- anatase TiO2 co-doped with 2 Al on Ti and 2 Cl on O sites per 8 formula units, lowest-energy configuration in the search, zero-stress geometry, symmetry P-1: HSE06 on r2SCAN+rVV10 geometries (remark: not checked against measurements) calculated E_gap 4.0 eV
- planar-constrained hexagonal h-GaN with 33.3% of the cations replaced by Yb, fully relaxed Ga32Yb16N48 supercell, one special quasi-random structure: LDA (remark: the same calculation in HSE06 missed its lab check; 4f levels left out) calculated E_gap (counting any defect levels) 1.3 eV
- tetragonal P42/nmc phase of Hf0.5Zr0.5O2 with La (3.12% of cation sites) and Al (3.12% of cation sites), charge-balanced by vacancies on 1.56% of the O sublattice, fully relaxed Hf15Zr15LaAlO63 supercell, one special quasi-random structure: r2SCAN+rVV10 (remark: not checked against measurements; the tetragonal cell is distorted, and is tetragonal only on average) calculated E_gap (counting any defect levels) 4.5 eV
- polar orthorhombic (Pca21) ZrO2 with Sc on 6.25% of the cation sites and compensating vacancies on 1.56% of the O sites, (001) film at +1% biaxial strain, one quasi-random Zr30Sc2O63 cell, uniform polarization reversal with the polar and spacer layers swapping roles: HSE06 on r2SCAN+rVV10 geometries calculated E_gap (at the transition state) 5.4 eV
- rutile-structured TiO2 with Ti-site Si substitution (1 in 8 f.u.), epitaxial (110) film fully strained on IrO2, monoclinic Cm phase: PBEsol (remark: not checked against measurements; for one orientation of the dopants) calculated E_gap 2.1 eV
- planar-constrained hexagonal h-GaN with 12.5% of the cations replaced by Sc, fully relaxed Ga42Sc6N48 supercell, one special quasi-random structure: PBEsol (remark: the same calculation in HSE06 missed its lab check) calculated E_gap (counting any defect levels) 1.5 eV
- polar o-Hf0.5Zr0.5O2 with 3.12% of the cations replaced by Be and 1.56% of the O sites left vacant as compensation, (001) thin film under -2% biaxial strain, one quasirandom Zr16Hf15BeO63 supercell: LDA (remark: not checked against measurements) calculated E_gap (counting any defect levels) 3.8 eV
- an antiparallel bilayer of PtS2 on H-MoTe2 in AbA BaC stacking, sites lettered from the bottom, anions in capitals, strained to a common lattice: optB86b-vdW (remark: not checked against measurements) calculated E_gap 0.6 eV